Within HISS, C4H9NO4Se in Pc, No. 7 (3 GPa) is found to have a theoretical E_g of 5.60 eV.
Sn6GeC5 in P3m1 was studied in PBEsol, where its theoretical E_g equals 0.00 eV.
BiY2C2 in I4/mmm, No. 139 was studied in WC, where its theoretical E_g equals 0.00 eV.
Pb2O3 in P21/c was studied in HSE06, where its theoretical E_g equals 2.08 eV.
Within HSE12, NbRuIr2 in P4/mmm is found to have a theoretical E_g of 0.00 eV.
Within GW (G0W0 from r²SCAN), MgSiAsP in Cc, No. 9 (ordered, space group P1, 67% unlike pairs) is found to have a theoretical E_g of 1.98 eV.
WSrO4 in P2/c, No. 13 (+3% [001] uniaxial strain) was studied in HSE06, where its theoretical E_g equals 4.65 eV.
CdI2-type ZrTe2 (+0.8% [1-100] uniaxial strain) was studied in rev-vdW-DF2, where its theoretical E_g equals 0.00 eV.